the gas-phase conversion of SiBr4 to SiBr3SiCl3 via silylation by Si2Cl6 with release of SiBrCl3 was studied in ωB97X-D3(BJ), where its bond length r(Si–Br) (reactant 1, reacting bond) equals 2.18 Å, its Si-Br Mayer BO (reacting bond, reactant 1) equals 1.26, its Hirshfeld charge of Si in the first reactant equals 0.25 e, its d(Si–Si) of the reacting bond in the second reactant equals 2.31 Å, its Mayer bond order of the reacting Si–Si bond in the second reactant equals 0.90 and its Hirshfeld partial charge on Si at the reaction site of the second reactant equals 0.24 e.